Computed values

At the r²SCAN level, Ti8Nb2CrSb5 in I422 shows a D(E_F) with spin-orbit interaction of 0.80 per eV per atom.
At the r²SCAN+rVV10 level, K2Tl3NpS6 in C2/m shows an average Bader volume per K atom of 20.5 Å³, an average Bader volume per Tl atom of 31.7 Å³, an average Bader volume per Np atom of 16.8 Å³ and an average Bader volume per S atom of 30.3 Å³.
According to r²SCAN+rVV10, Tl3DyBi2S6 in C2/m has an effective hole mass along a direction tilted 7° from the c axis of 0.61 mₑ, an effective mass of holes at 7° to the bc-plane normal of 0.97 mₑ and a hole eff. mass (b direction) of 1.1 mₑ.
According to r²SCAN+rVV10, TlGdS2 in P63/mmc has an electron effective mass in the ab plane of 0.58 mₑ and an electron effective mass along c of 0.73 mₑ.
At the r²SCAN level, Sc3ZrC2Se2 in P3m1 shows a K_0 of 132 GPa.
According to r²SCAN+rVV10 shifted to the HSE06 gap, beta′-As2Te3 has a long-wavelength refractive index of 6.42, an ε_inf of 41.2, a RI at 589 nm of 5.88, a zero-frequency electronic birefringence Δn(0) of 0.785, a birefringence (λ = 589 nm) of 1.648 and a threshold energy for direct absorption of 1 per micrometer of 0.76 eV. Experimentally, As2Te3 (phase not stated) has a refractive index of 3.8 (film, wavelength 1-8 um).
According to r²SCAN, La2Cu3Au2 in C2/m has a ⟨q_Bader⟩(La) of 1.58 e, a ⟨q_Bader⟩(Cu) of -0.30 e and a ⟨q_Bader⟩(Au) of -1.13 e.
According to r²SCAN, RbZn2SbH2 in Cmcm has a mean atomic volume of 23.0 Å^3/atom.
At the r²SCAN level, NiPt in Cmm2 shows a ⟨q_Bader⟩(Ni) of 0.33 e and a ⟨q_Bader⟩(Pt) of -0.33 e.
At the HSE level, CeEu2TaO6 in P21/c shows a max abs(m) in Eu atomic spheres of 6.74 μ_B and a max abs(m) in Ce atomic spheres of 0.94 μ_B.
At the r²SCAN+rVV10 level, CaScBi in P4/nmm shows a mean atomic volume of 28.4 Å^3/atom.
At the r²SCAN level, Ag7Au2In2Sn in Imm2 shows an ε_1 at 633 nm of -13 and an Im(ε) at 633 nm of 13.
At the r²SCAN+rVV10 level, BaSr2As6 in Cmmm shows a ΔH_f of -0.85 eV/atom.
At the r²SCAN level, EuRhGeH in P4/nmm shows a μ_Eu of 6.52 μ_B.
According to r²SCAN+rVV10, C26H20N6O12 in P-1 has a conduction-band density-of-states effective mass of 9.8 mₑ, a conduction-band effective DOS at room temperature of 7.7e+20 per cm³, a spacing of the two lowest CBs of 0.14 eV, a valence-band hole effective mass of 33 mₑ, a valence-band density-of-states effective mass of 14 mₑ and an effective density of states at the valence band edge at room temperature of 1.3e+21 per cm³.
According to r²SCAN+rVV10 shifted to the HSE06 gap, GaSiSe3 in P-31m has a long-wavelength refractive index of 2.94, an ε_inf of 8.67, a RI at 589 nm of 3.47, a zero-frequency electronic birefringence Δn(0) of 0.416, a birefringence (λ = 589 nm) of 0.666 and a threshold energy for direct absorption of 1 per micrometer of 2.20 eV.